Simulation summary

Calculations on a neutral palladium monovacancy (V$_{Pd}$) (next to 3 Au, 2 Fe and 7 Pd) in AuFePd$_3$ (space group C2/c) (30-atom supercell) with r²SCAN yield an electronic DOS in a window of about ±0.4 eV centered on the Fermi energy of 0.628 states/eV per atom, a near-E$_F$ spin polarization of -48.38 %, a net spin magnetization integrated over the cell of 24.27 μB and a largest single-site spin moment (m$_{max}$) of 3.561 μB.